Computed values

formula, space group, case, method, conduction band minimum below the vacuum level [eV]
GaInN2, No. 31, "(100) surface, film 8.5 angstroms in thickness", HSE06@PBE, 4.58